DFT results

When neutral interstitial copper in As2Cr in Pnn2 (supercell of 36 atoms, under arsenic-rich conditions) is calculated with r2SCAN (remark: doubtful: it includes the strain energy of another functional's geometry), the formation enthalpy is 2.45 eV. When a neutral Al vacancy in GdAlO3 in Imma (40-atom cell, from the pure elements) is calculated with MACE-MPA-0 (machine-learned potential), the formation enthalpy is 10.97 eV. We ran r2SCAN on a neutral indium vacancy (next to 4 Sb) in ordered In0.6Al0.4As0.2Sb0.8 in C2 (relative to the pure elements, supercell of 30 atoms) and found that its formation enthalpy is 3.02 eV. We ran PBEsol on neutral interstitial carbon in Al3CoSc3Sn2 in P31m (relative to the pure elements, supercell of 27 atoms) and found that its formation enthalpy is 0.50 eV. We ran WC on a neutral iron vacancy in FeO6Sn2Zn in R3 (relative to the pure elements, supercell of 40 atoms) (remark: doubtful: it includes the strain energy of another functional's geometry) and found that its formation enthalpy is 0.73 eV. We ran r²SCAN+rVV10 on a neutral tellurium vacancy (site 7 of 9) in a sheet of Bi3InSb2Te9 (relative to the pure elements, supercell of 30 atoms) (remark: doubtful: it includes the strain energy of another functional's geometry) and found that its formation enthalpy is 1.47 eV. We ran LDA on a neutral magnesium vacancy in Mg4NiRh in I422 (relative to the pure elements, supercell of 24 atoms) (remark: doubtful: it includes the strain energy of another functional's geometry) and found that its formation enthalpy is 2.25 eV. When neutral antisite silver on the tin sublattice in Ag5In2Sn in Pmmm (relative to the pure elements, supercell of 32 atoms) is calculated with PBEsol, the formation enthalpy is -0.20 eV.